Compound & Symmetry & System & Functional & Remark & Isotropic ⁹¹Zr HFCC [MHz] \\
\hline
monoclinic ZrO2 & P21/c & Cr on Zr's site, charge -2, spin 2, about C1 symmetry, nucleus: Zr with 7 O at 2.05 to 2.32 Å, 3.52 Å from the atom with the most spin & DD-PBE0 on HSE06 geometries & hardly checked against measurements for such a metal; the isotropic part is numerically unsure by about 3 MHz; the isotropic part lacks core polarization & -0.78 \\